DFT results

We ran HSE06 on the GaZn$_2$CuY$_4$(11$\bar{2}$0) surface [R$\bar{3}$m] (4.9 Å film) and found that its density of states N(E) averaged over approximately E$_F$ ± 0.2 eV is 0.918 states/eV per atom.
When the Sn$_2$RuLa$_5$(010) surface [Pbam] (18.7 Å film) is calculated with vdW-DF3-opt2, the density of states N(E) averaged over approximately E$_F$ ± 0.2 eV is 0.992 states/eV per atom.